First-principles data

Within r²SCAN+rVV10, PtCa2Ra in No. 63 is found to have a net magnetic moment of 0.0 μB/atom.

Within r2SCAN, WZr15O32 in No. 1 is found to have a bulk modulus of 201 GPa.

The (116) surface of Mg3CdZn12Te16 in I-4m2 was studied in r2SCAN, where its surface energy equals 0.5 J/m2.

Li3FeO3 in Pnma was studied in harmonic phonons (r²SCAN+U, with PBEsol+U's Born charges), where its lowest optical phonon at Γ (negative if imaginary) by r2SCAN+U equals 111 cm⁻¹, its highest phonon at Γ without the LO shift by r2SCAN+U equals 739 cm⁻¹, its lowest phonon among the waves that double the cell (negative if imaginary) by r2SCAN+U equals 81 cm⁻¹, its most imaginary phonon (negative, or 0 if there is none) by r2SCAN+U equals 0 cm⁻¹, its top of the phonon spectrum by r2SCAN+U equals 762 cm⁻¹ and its mean phonon frequency by r2SCAN+U equals 394 cm⁻¹.

the (102) Pd2LaSb2 surface in No. 129 was studied in r²SCAN+rVV10, where its work function equals 4.0 eV.

Within HSE06, Y2Ba3O6 in No. 139 is found to have a volume of 19 Å³/atom.

Within r²SCAN+rVV10, Zr5SiSb2 in No. 140 is found to have a formation energy of -0.9 eV/atom.

Within r2SCAN, CoMgGe2O6 in No. 15 is found to have a volume of 11 Å³/atom.